DFT results

compound  symmetry  theory  result
orthorhombic NiMoO(PO$_4$)$_2$  Pnma, No. 62  r2SCAN+U  b-axis hole effective mass 2.0 m0; effective mass of holes in the a direction 9.1 m0
monoclinic C$_{15}$H$_{11}$AsOS$_2$  Cc, No. 9  r2SCAN+rVV10  hole effective mass at 4 degrees from the crystallographic c direction 7.8 m0; m$_h$ at 4° to the (100) plane normal 24 m0